Compound & Space group & Case & Functional & Workfunction [eV] \\
\hline
Sc2BiSe & R-3m & (10-14) surface & r²SCAN & 3.54 \\
Sc₂SiTe(101̄4) surface & R3̄m, #166 & - & r²SCAN & 4.26 \\
Hf3AlC & Cmcm & (010) surface & r²SCAN & 3.93 \\
ZrTiCo(012) surface & Pnma, #62 & without spin polarization & r²SCAN & 3.54 \\
IrIn(211) surface & Pm3̄m, #221 & - & r²SCAN & 4.71 \\
Pd₂GaTe(100) surface & P2₁/c, #14 & - & r²SCAN & 4.75 \\
Y₃Pd₂Zn₉(001) surface & Immm, #71 & - & r²SCAN & 3.38 \\
LiCa3Ga3 & C2/m & (20-1) surface & r²SCAN & 2.69 \\
Mg₂Al₃B₁₀(101̄5) surface & P6/mmm, #191 & - & r²SCAN & 4.01 \\
SrPdIn₂(130) surface & Cmcm, #63 & - & r2SCAN+rVV10 & 3.59 \\
Hf5N2 & C2/c & (100) surface & r²SCAN & 3.11 \\
Mn₅Co₆Ga(132) surface & Cmmm, #65 & - & r²SCAN & 4.44 \\
KSrN₄(210) surface & I4₁/amd, #141 & - & r2SCAN+rVV10 & 1.80 \\
nevskite (BiSe) & - & (0001) slab & r2SCAN+rVV10 & 4.90 \\
Mn₃Co(131) surface & Cmcm, #63 & - & r²SCAN & 3.85 \\
BiIn₃Te₂(011̄1) surface & P3̄m1, #164 & - & r2SCAN+rVV10 & 4.30 \\